r2SCAN meta-GGA predicts that an O atom (bonded to 3 Ga; 3.74 Å from the defect) at interstitial H (charge -1; as H on metal; nearest metals Ga at 1.7 Å, Zn at 1.7 Å, Ga at 3.0 Å, Ga at 3.1 Å and Ga at 3.2 Å) in amorphous ternary oxide containing gallium and zinc in a mole ratio of 5 to 1 (remark: not checked against measurements; a learned potential made the glass; usually not the lowest form at this charge; includes a lasting rearrangement of the glass; without the cell's charged background, about 0.2 eV higher per unit of positive charge; with the core hole its sign may differ) has an initial-state oxygen 1s core-electron binding energy minus its mean value in the film without defects of -0.26 eV and an O 1s binding energy shift without final-state effects, relative to the same atom in the absence of the defect of -0.03 eV.
r2SCAN meta-GGA predicts that an O atom (bonded to 3 In and 1 Zn; 2.93 Å from the defect) at an O vacancy holding two H (charge +2; as one H on metal and a hydroxyl; the missing O was bonded to 2 In and 2 Zn; nearest metals Zn at 1.9 Å, In at 2.1 Å, Zn at 2.6 Å, In at 3.0 Å and In at 3.6 Å) in amorphous In-Zn oxide (In:Zn = 1:1) (remark: not checked against measurements; a learned potential made the glass; without the cell's charged background, about 0.2 eV higher per unit of positive charge; with the core hole its sign may differ) has an initial-state oxygen 1s core-electron binding energy minus its mean value in the film without defects of -0.03 eV and an O 1s binding energy shift without final-state effects, relative to the same atom in the absence of the defect of -0.01 eV.